{"compound": "atomic oxygen on the Ti(0001) surface following a 12 L O2 exposure at 450 K", "method": "the mean of r2SCAN and BEEF-vdW", "chemisorption energy of the last oxygen atoms added [eV]": -5.50, "average oxygen chemisorption energy [eV]": -5.91}